Simulation summary

According to HSE06-D3(BJ)//r2SCAN+rVV10 with a ωB97M-V cluster correction, the etch step (*Si)SiBr3 + HBr(g) → *SiH + SiBr4(g) (HBr breaking the last Si-Si back bond; once the site has reacted with 2 HBr) on Si(100)-(2×1), with one H on each dimer atom (1.18 nm² cell) (remark: r2SCAN+rVV10 missed its lab check on barriers; a lower path may exist) has a barrier height ΔE‡ above the adsorbed pre-reaction complex of 2.15 eV, a transition-state energy relative to the separated reactants of 1.91 eV and an overall activation barrier including desorption (largest uphill energy difference from any state to a later one) of 2.15 eV.